DFT results

crystal & theory & remark & result \\
\hline
cubic Ta (110)/rhombohedral LaAlO3 (10-14) interface & r2SCAN+rVV10 with HSE06 band edges & this method failed a lab check: a barrier's change between two metals on one substrate & electron barrier 0.923 eV; hole barrier 4.32 eV \\
cubic Mo3Ga (110)/rhombohedral AlF3 (10-14) interface, coincidence cell 2 & r2SCAN+rVV10 with HSE06 band edges & this method failed a lab check: a barrier's change between two metals on one substrate & electron barrier 3.20 eV; hole barrier 7.54 eV \\
single-layer SnS/ZrC (100) interface & r2SCAN+rVV10 with HSE06 band edges & the sheet didn't stay whole; this method failed a lab check: a barrier's change between two contacts, against spectra & electron barrier 1.21 eV; hole barrier 0.923 eV \\
cubic YMg (110)/cubic CdTe (110) interface & r2SCAN+rVV10 with HSE06 band edges & this method failed a lab check: a barrier's change between two metals on one substrate & electron barrier 0.0408 eV; hole barrier 1.25 eV \\
P63/mmc Hf(0001) on Pna21 CdP2(100) & r2SCAN+rVV10 with HSE06 band edges & this method failed a lab check: a barrier's change between two metals on one substrate & electron barrier 1.02 eV; hole barrier 1.10 eV \\
single-layer arsenene/Ru (0001) interface & r2SCAN+rVV10 with HSE06 band edges & the sheet didn't stay whole; this method failed a lab check: a barrier's change between two contacts, against spectra & electron barrier 0.838 eV; hole barrier 1.27 eV \\
Y3Ge5/InP (100) interface & r2SCAN with HSE06 band edges & this method failed a lab check: a barrier's change between two contacts on one III–V crystal; this method failed a lab check: a barrier's change between two nitrides or other such compounds on Si or Ge & electron barrier 0.517 eV; hole barrier 0.820 eV \\
monolayer SnSe on Cu(111) & r2SCAN+rVV10 with HSE06 band edges & this method failed a lab check: a barrier's change between two contacts, against spectra & electron barrier 0.658 eV; hole barrier 0.887 eV \\
Pnma Ir3Si4(100) on P63mc CdS(10-10) & r2SCAN+rVV10 with HSE06 band edges & this method failed a lab check: a barrier's change between two metals on one substrate & electron barrier 0.490 eV; hole barrier 1.70 eV \\
tetragonal InBi (001)/cubic BaSe (100) interface & r2SCAN+rVV10 with HSE06 band edges & this method failed a lab check: a barrier's change between two metals on one substrate & electron barrier 1.52 eV; hole barrier 1.14 eV \\
cubic CoSi2 (110)/tetragonal AgAlSe2 (101) interface & r2SCAN+rVV10 with HSE06 band edges & this method failed a lab check: a barrier's change between two metals on one substrate & electron barrier 0.966 eV; hole barrier 1.35 eV \\
GaN–amorphous Al0.9Mg0.1O1.05N0.26 interface & r2SCAN with hybrid band edges & a learned potential made the glass; this method failed a lab check: barrier for electrons & electron barrier 2.05 eV \\
trigonal PtTe2 (0001)/cubic SrF2 (111) interface & r2SCAN+rVV10 with HSE06 band edges & this method failed a lab check: a barrier's change between two metals on one substrate & electron barrier 4.17 eV; hole barrier 4.90 eV \\
monolayer PtSe2 on Ir(111) & r2SCAN+rVV10 with HSE06 band edges & this method failed a lab check: a barrier's change between two contacts, against spectra & electron barrier 1.14 eV; hole barrier 0.597 eV \\
P4/mmm FePt(001) on F-43m GaAs(110) & r2SCAN+rVV10 with HSE06 band edges & this method failed a lab check: a barrier's change between two metals on one substrate & electron barrier 0.671 eV; hole barrier 0.635 eV \\
Fm-3m TaN(100) on I4/mmm Ca4Bi2O(001) & r2SCAN+rVV10 with HSE06 band edges & this method failed a lab check: a barrier's change between two metals on one substrate & electron barrier 0.489 eV; hole barrier 0.434 eV \\